DFT results

Task: estimate the r²SCAN result for orthorhombic IrBa2O5 (#62) (at 600 K).
Answer: κL along a 0.82 W/m-K, lattice thermal conductivity κl in the b direction 1.4 W/m-K and κL along c 0.72 W/m-K

Q: What does r²SCAN give for YScIrO6 (P-31c) (at 300 K)?
A: The κL along a is 7.5 W/m-K, the lattice thermal conductivity κl in the b direction is 7.5 W/m-K and the κL along c is 5.7 W/m-K.

Task: estimate the r²SCAN result for monoclinic BaB2S4 (#9) (at 600 K).
Answer: κL 0.82 W/m-K, lattice contribution to thermal conductivity in the isotopically pure limit 0.84 W/m-K, κL at 100 nm grain size 0.74 W/m-K, phonon thermal diffusivity 0.47 mm²/s, volumetric heat capacity at constant volume 1.76 MJ/(m³ K) and heat-capacity-weighted anharmonic linewidth (% of frequency) 5.6

Task: estimate the r2SCAN+rVV10 result for triclinic In2NiSe4 (#1) (at 300 K).
Answer: κL 2.0 W/m-K, lattice contribution to thermal conductivity in the isotopically pure limit 2.0 W/m-K, κL at 100 nm grain size 1.4 W/m-K, phonon thermal diffusivity 1.3 mm²/s, volumetric heat capacity at constant volume 1.52 MJ/(m³ K) and heat-capacity-weighted anharmonic linewidth (% of frequency) 1.6

Task: estimate the r2SCAN+rVV10 result for monoclinic Ga2Cs2As2O (#12) (at 300 K).
Answer: κL 2.4 W/m-K, lattice contribution to thermal conductivity in the isotopically pure limit 2.4 W/m-K, κL at 100 nm grain size 1.7 W/m-K, phonon thermal diffusivity 1.6 mm²/s, volumetric heat capacity at constant volume 1.49 MJ/(m³ K) and heat-capacity-weighted anharmonic linewidth (% of frequency) 2.4

Q: What does r2SCAN+rVV10 give for orthorhombic InNaK2As2 (#72) (at 300 K)?
A: The κL along a is 1.8 W/m-K, the lattice thermal conductivity κl in the b direction is 1.2 W/m-K and the κL along c is 2.1 W/m-K.

Q: What does r2SCAN+rVV10 give for monoclinic BaP3 (#12) (at 600 K)?
A: The κL is 1.4 W/m-K, the lattice contribution to thermal conductivity in the isotopically pure limit is 1.4 W/m-K, the κL at 100 nm grain size is 1.1 W/m-K, the phonon thermal diffusivity is 0.85 mm²/s, the volumetric heat capacity at constant volume is 1.63 MJ/(m³ K) and the heat-capacity-weighted anharmonic linewidth (% of frequency) is 3.7.

Task: estimate the r²SCAN result for CaBi2O6 (P42/mnm) (at 300 K).
Answer: κL 8.8 W/m-K, lattice contribution to thermal conductivity in the isotopically pure limit 8.8 W/m-K, κL at 100 nm grain size 5.4 W/m-K, phonon thermal diffusivity 3.7 mm²/s, volumetric heat capacity at constant volume 2.36 MJ/(m³ K) and heat-capacity-weighted anharmonic linewidth (% of frequency) 1.9